Calculated properties

With DFT-PBEsol, we obtain for Cu migration in bulk Ru (remark: the same calculation in r2SCAN missed its lab check) a Q (formation + migration) of 5.02 eV.